First-principles data

## SnSi3 (P-4m2), -1.5% biaxial strain in the (001) plane
DFT (LDA) results
total energy per atom referenced to zero strain: 4.603 meV atom⁻¹
average in-plane stress (σxx + σyy)/2 (tensile > 0): -2.142 GPa

## BiSbTe3 (R3m), +4.5% [11-20]/[1-100] shear strain
DFT (LDA) results
total energy per atom referenced to zero strain: 6.544 meV atom⁻¹
τ: 1.457 GPa

## MgZn3O4 (I-42m), biaxially strained by -1.2% in the (001) plane
rigid-ion Morse (force field) results
total energy per atom referenced to zero strain: 0.845 meV atom⁻¹
average in-plane stress (σxx + σyy)/2 (tensile > 0): -0.987 GPa

## BaCaTi2O6 (P4/mmm), biaxially strained by +3% in the (001) plane
DFT-PBEsol results
remark: doubtful
total energy per atom referenced to zero strain: 22.79 meV atom⁻¹

## Sn2Ge5Si5 (P1), +2.25% [010]/[001] shear strain
PET-OMAD-S (machine-learned potential) results
total energy per atom referenced to zero strain: 0.909 meV atom⁻¹
τ: 0.555 GPa

## sellaite (MgF2), biaxially strained by -1% in the (001) plane
SevenNet-0 (machine-learned potential) results
total energy per atom referenced to zero strain: 1.181 meV atom⁻¹
average in-plane stress (σxx + σyy)/2 (tensile > 0): -1.712 GPa

## smithsonite (ZnCO3) (R-3c), biaxially strained by +1.5% in the (0001) plane
MACE-MPA-0 (machine-learned potential) results
total energy per atom referenced to zero strain: 3.447 meV atom⁻¹
average in-plane stress (σxx + σyy)/2 (tensile > 0): 3.676 GPa

## rutile SnO2, [001] axis strained uniaxially by +3%
DFT-PBEsol results
total energy per atom referenced to zero strain: 9.468 meV atom⁻¹
uniaxial stress σ (positive in tension): 8.206 GPa

## Ge5Si3 (P3m1), under biaxial strain of +3% in the (0001) plane, other dimensions fixed
AM05 results
total energy per atom referenced to zero strain: 22.54 meV atom⁻¹
average in-plane stress (σxx + σyy)/2 (tensile > 0): 5.093 GPa

## Ti3CN2 (P-3m1), +1.5% biaxial strain in the (0001) plane, other dimensions held
GFN1-xTB (tight binding) results
total energy per atom referenced to zero strain: 7.722 meV atom⁻¹
average in-plane stress (σxx + σyy)/2 (tensile > 0): 8.016 GPa

## TiNbSi4 (F222), -1.6% uniaxial strain along [100]
SevenNet-l3i5 (machine-learned potential) results
total energy per atom referenced to zero strain: 2.270 meV atom⁻¹
uniaxial stress σ (positive in tension): -3.176 GPa

## WSiC2 (Cm), uniaxial strain ∥ [100]: +1%, transverse dimensions constant
PET-OMAD-S (machine-learned potential) results
total energy per atom referenced to zero strain: 1.320 meV atom⁻¹
uniaxial stress σ (positive in tension): 3.672 GPa

## FeOCl-type TiNBr, biaxially strained by +1.5% in the (001) plane
PBE+D3(BJ) results
total energy per atom referenced to zero strain: 5.549 meV atom⁻¹
average in-plane stress (σxx + σyy)/2 (tensile > 0): 3.290 GPa

## Cs4HFBr2 (Cmmm), biaxially strained by -3.6% in the (010) plane
DFT-PBE results
total energy per atom referenced to zero strain: 8.595 meV atom⁻¹
average in-plane stress (σxx + σyy)/2 (tensile > 0): -1.022 GPa

## KTaO3 (Pm-3m), [111] axis strained uniaxially by -4.5%
DFT-PBE results
total energy per atom referenced to zero strain: 21.98 meV atom⁻¹
uniaxial stress σ (positive in tension): -11.77 GPa

## HfTiO4 (Pmc21), biaxially strained by -1.5% in the (100) plane
PET-OMAD-S (machine-learned potential) results
total energy per atom referenced to zero strain: 1.395 meV atom⁻¹
average in-plane stress (σxx + σyy)/2 (tensile > 0): -0.708 GPa

## GaAlN2 (P3m1), biaxially strained by -1% in the (0001) plane
PET-OMAD-S (machine-learned potential) results
total energy per atom referenced to zero strain: 2.969 meV atom⁻¹
average in-plane stress (σxx + σyy)/2 (tensile > 0): -4.402 GPa

## ZrS2, two-dimensional crystal, biaxially strained in plane by -1.5%
DFT-PBEsol results
total energy per atom referenced to zero strain: 5.410 meV atom⁻¹
average in-plane stress (tensile positive): -1.502 N/m

## Mg3ZnS4 (C2/m), -1.2% biaxial strain in the (010) plane
DFT (r2SCAN) results
total energy per atom referenced to zero strain: 2.947 meV atom⁻¹
average in-plane stress (σxx + σyy)/2 (tensile > 0): -2.253 GPa

## Ca2WTeO8 (I-4), biaxially strained by -3% in the (100) plane
DFT (r2SCAN) results
total energy per atom referenced to zero strain: 10.33 meV atom⁻¹
average in-plane stress (σxx + σyy)/2 (tensile > 0): -3.699 GPa

## NbS2, two-dimensional crystal, biaxially strained in plane by +1%
DFT-PBE results
remark: doubtful: it includes the strain energy of another functional's geometry
total energy per atom referenced to zero strain: -5.710 meV atom⁻¹

## TaTi3Si4 (Pmmm), biaxially strained by +1.2% in the (100) plane
MACE-MPA-0 (machine-learned potential) results
total energy per atom referenced to zero strain: 2.328 meV atom⁻¹
average in-plane stress (σxx + σyy)/2 (tensile > 0): 2.105 GPa

## InGa2AlP4 (Cm), under biaxial strain of +2% in the (010) plane, other dimensions fixed
DFT-PBE results
total energy per atom referenced to zero strain: 9.229 meV atom⁻¹
average in-plane stress (σxx + σyy)/2 (tensile > 0): 3.300 GPa

## Sn2Ge3SSe4 (Cm), biaxially strained by +0.5% in the (001) plane
DFT (r2SCAN) results
total energy per atom referenced to zero strain: 0.354 meV atom⁻¹
average in-plane stress (σxx + σyy)/2 (tensile > 0): 0.502 GPa

## HgCdSeTe (Pmm2), biaxially strained by -1.5% in the (010) plane
DFT (LDA) results
total energy per atom referenced to zero strain: 3.055 meV atom⁻¹
average in-plane stress (σxx + σyy)/2 (tensile > 0): -1.084 GPa

## NaKNiF4 (I4mm), under biaxial strain of +2.4% in the (001) plane, other dimensions fixed
MACE-MPA-0 (machine-learned potential) results
total energy per atom referenced to zero strain: 5.347 meV atom⁻¹
average in-plane stress (σxx + σyy)/2 (tensile > 0): 2.261 GPa

## Ge2STe (Cm), [100] axis strained uniaxially by +2.4%
SevenNet-0 (machine-learned potential) results
remark: doubtful: it relaxed to a cell whose proportions differ from the given one's by over 8%
total energy per atom referenced to zero strain: 1.198 meV atom⁻¹
uniaxial stress σ (positive in tension): 0.510 GPa

## hexagonal GaP, +5.4% [0001]/[11-20] shear strain
SevenNet-l3i5 (machine-learned potential) results
total energy per atom referenced to zero strain: 6.229 meV atom⁻¹
τ: 1.767 GPa

## WMoCo2Al4 (Pmm2), under biaxial strain of +1% in the (001) plane, other dimensions fixed
PET-OMat-S (machine-learned potential) results
remark: not the ground state
total energy per atom referenced to zero strain: 2.961 meV atom⁻¹
average in-plane stress (σxx + σyy)/2 (tensile > 0): 3.322 GPa

## Al7PAs6 (Imm2), biaxially strained by +1% in the (001) plane
DFT (LDA) results
remark: doubtful: it includes the strain energy of another functional's geometry
total energy per atom referenced to zero strain: 6.290 meV atom⁻¹

## SnGe2Se3 (Cm), +4.5% [001]/[010] shear strain
DFT-PBE results
total energy per atom referenced to zero strain: 1.712 meV atom⁻¹
τ: 0.463 GPa

## L10 PdHg, biaxially strained by +1.5% in the (001) plane
PET-OMat-S (machine-learned potential) results
total energy per atom referenced to zero strain: 1.943 meV atom⁻¹
average in-plane stress (σxx + σyy)/2 (tensile > 0): 1.075 GPa